First-principles data

[r2SCAN + spin-orbit coupling] rhombohedral Ni1 O8 Pt3 in R3̄m: valence-band spin splitting = 0.00 meV, valence-band spin-splitting strength αv = 0.00 eV Å, CB spin splitting = 0.00 meV, conduction-band spin-splitting coefficient α = 0.00 eV Å
[r2SCAN + spin-orbit coupling] trigonal Ag1 Ca1 F6 La1 in P3: valence-band spin splitting = 0.00 meV, CB spin splitting = 0.00 meV
[r2SCAN + spin-orbit coupling] monoclinic As1 K1 P2 S6 in P2₁: valence-band spin splitting = 4 meV, valence-band spin-splitting strength αv = 0.08 eV Å, CB spin splitting = 3 meV, conduction-band spin-splitting coefficient α = 0.08 eV Å
[r2SCAN + spin-orbit coupling] triclinic C₁₀H₄I₂O₃ in P1̄: valence-band spin splitting = 0.00 meV, valence-band spin-splitting strength αv = 0.00 eV Å, CB spin splitting = 0.00 meV, conduction-band spin-splitting coefficient α = 0.00 eV Å
[r2SCAN + spin-orbit coupling] monoclinic O8 Rb1 S2 Y1 in P2/c: valence-band spin splitting = 0.00 meV, valence-band spin-splitting strength αv = 0.00 eV Å, CB spin splitting = 0.00 meV, conduction-band spin-splitting coefficient α = 0.00 eV Å
[r2SCAN + spin-orbit coupling] triclinic C₁₄H₁₉NO₄ in P1̄: valence-band spin splitting = 0.00 meV, valence-band spin-splitting strength αv = 0.00 eV Å, CB spin splitting = 0.00 meV, conduction-band spin-splitting coefficient α = 0.00 eV Å
[r2SCAN + spin-orbit coupling] orthorhombic lithium dihydrogen phosphate in Pna2₁: valence-band spin splitting = 0.00 meV, CB spin splitting = 0.00 meV
[r2SCAN + spin-orbit coupling] monoclinic C₁₆H₁₆NOP in P2₁: valence-band spin splitting = 0.00 meV, CB spin splitting = 0.00 meV